DFT results

When BaC2O2N2 (R-3) is calculated with r2SCAN+rVV10, the bulk modulus is 52 GPa.
We ran HSE06 on RhScPr2O6 (#14) (remark: 4f levels left out) and found that its calculated band gap is 3.6 eV.
When ZnLaCsTe3 (#63) is calculated with r2SCAN+rVV10, the formation energy is -1.4 eV per atom.
We ran PBEsol, fully quasi-harmonic on L12 Pb3Na and found that its mean linear thermal expansion at 300 K in the full quasi-harmonic approximation by PBEsol is 28.3 10⁻⁶/K.